First-principles data

Compound	Case	Method	Remark	Result
a free-standing (011) film of 12 cation layers cut from polar orthorhombic (Pca21) ZrO2	polar axis c, with 3 H2O taken up on each face and 1 × (H⁺ taken off on the positive face and H⁺ added on the negative face) per 38 Å² cell	r2SCAN on r2SCAN+rVV10 geometries	not checked against measurements; some molecules are loosely bound and turn easily; sensitive to the arrangement of H	vacuum level on the side the polarization points toward minus that on the opposite side -0.58 eV
unsupported (111) nanosheet comprising 5 cationic layers of orthorhombic Pca21-Hf<sub>0.5</sub>Zr<sub>0.5</sub>O<sub>2</sub>	polar axis ∥ c, Hf–Zr alternating planes, 1(+O²⁻ on +P face, −O²⁻ on −P face) per 45 Å²	r2SCAN+rVV10	not checked against measurements	vacuum level on the side the polarization points toward minus that on the opposite side 0.28 eV; Δ(E<sub>vac</sub> − E<sub>VBM</sub>) relative to the bare film (bulk VBM, mean of the two faces) -1.14 eV
unsupported (011) nanosheet comprising 8 cationic layers of orthorhombic Pca21-HfO<sub>2</sub>	polar c axis, 1 × (3 O → 2 N) per 37 Å² cell on each surface	PBEsol on r2SCAN+rVV10 geometries	not checked against measurements	vacuum level on the side the polarization points toward minus that on the opposite side -0.62 eV